## zinc-blende AlP [F-43m], neutral P-on-Al antisite, 54-atom cell
PBE results
calculated energy gap between occupied and unoccupied states: 0.058 eV

## orthorhombic MoWVSi6 [Fmm2], neutral antisite W on the Si sublattice (next to 3 Mo, 5 Si, 1 V and 1 W), periodic cell with 27 atoms
PBE results
remark: doubtful: the average over energy may be far from the value at the Fermi level itself, and can even change the other way
density of states N(E) averaged over approximately E_F ± 0.4 eV: 0.288 states/eV per atom

## Pb7S6Se [R-3m]
PET-OMat-S (machine-learned potential) results
G_Hill: 25.83 GPa
isotropic Young's modulus in the Voigt–Reuss–Hill (VRH) scheme: 65.73 GPa
single-crystal elastic constant C11: 80.69 GPa
single-crystal elastic constant C12: 25.44 GPa
single-crystal elastic constant C13: 38.10 GPa
single-crystal elastic constant C33: 68.98 GPa

## monoclinic ordered Si0.5Ge0.5 [C2/m], neutral antisite Ge on the Si sublattice (site 3 of 3), 36-atom supercell, Ge-rich conditions
r2SCAN results
defect formation enthalpy ΔH_f: 0.02 eV

## InBPAs [P3m1], (11-20) surface, 7.4 Å film
PBE results
conduction band minimum below the vacuum level: 4.10 eV

## triclinic GaInP2N4O2 [P1]
PBEsol results
heat of formation: -0.78 eV atom⁻¹

## InGa4AlN6 [Cm], (010) surface, 4.9 Å film
r2SCAN results
avg. NN distance r_NN: 1.874 Å
film thickness (nucleus to nucleus): 3.598 Å
shortest interatomic distance: 1.834 Å

## 4H-Ge [P63/mmc], (0001) surface, 13.3 Å film, hydrogen-capped
PBE results
nucleus-to-nucleus film thickness excluding hydrogen atoms: 10.69 Å
closest contact distance among atoms other than hydrogen: 2.476 Å